{"formula": "ZrCu6Ga6", "sg": "Immm", "xc": "r2SCAN meta-GGA", "shear modulus [GPa]": 73, "modulus of elasticity [GPa]": 185}
{"formula": "Mo3C2", "sg": "Fddd", "xc": "r2SCAN meta-GGA", "shear modulus [GPa]": 160, "modulus of elasticity [GPa]": 401}
{"formula": "tricopper arsenide (Cu3As)", "sg": "P63/mmc", "xc": "r2SCAN meta-GGA", "shear modulus [GPa]": 28.8, "modulus of elasticity [GPa]": 80.6}
{"formula": "V-phase Sc2AlSi2", "xc": "DFT (PBEsol)", "shear modulus [GPa]": 80, "modulus of elasticity [GPa]": 192}
{"formula": "copper molybdate (CuMoO4)", "sg": "Cm", "xc": "r2SCAN meta-GGA", "shear modulus [GPa]": 21, "modulus of elasticity [GPa]": 57}
{"formula": "BaAgP", "sg": "P63/mmc", "xc": "r²SCAN+rVV10", "shear modulus [GPa]": 37, "modulus of elasticity [GPa]": 93}
{"formula": "SrPb4SeS4", "sg": "I4/m", "xc": "r²SCAN+rVV10", "shear modulus [GPa]": 31, "modulus of elasticity [GPa]": 79}
{"formula": "Al5Nb3O12", "sg": "P-3c1", "xc": "r²SCAN+rVV10", "shear modulus [GPa]": 137, "modulus of elasticity [GPa]": 335}
{"formula": "Ca2Y3Se4I2", "sg": "P-3m1", "xc": "r²SCAN+rVV10", "shear modulus [GPa]": 19, "modulus of elasticity [GPa]": 48}
{"formula": "BaPt2Be2", "sg": "I4/mmm", "xc": "r2SCAN meta-GGA", "shear modulus [GPa]": 42, "modulus of elasticity [GPa]": 104}
{"formula": "Na3Re4O12", "sg": "Im-3", "xc": "r2SCAN meta-GGA", "shear modulus [GPa]": 109, "modulus of elasticity [GPa]": 268}
{"formula": "Si3As2S3", "sg": "Imm2", "xc": "r²SCAN+rVV10", "shear modulus [GPa]": 30, "modulus of elasticity [GPa]": 73}
{"formula": "Cu3AsO3", "sg": "I-43d", "xc": "r²SCAN+U", "shear modulus [GPa]": 11, "modulus of elasticity [GPa]": 29}
{"formula": "Ti5N6", "sg": "C2/m", "xc": "r2SCAN meta-GGA", "shear modulus [GPa]": 185, "modulus of elasticity [GPa]": 446}
{"formula": "Ba3InP3", "sg": "Cmce", "xc": "r2SCAN meta-GGA", "shear modulus [GPa]": 18, "modulus of elasticity [GPa]": 46}
{"formula": "KHgSb", "sg": "P63/mmc", "xc": "r²SCAN+rVV10", "shear modulus [GPa]": 17, "modulus of elasticity [GPa]": 41}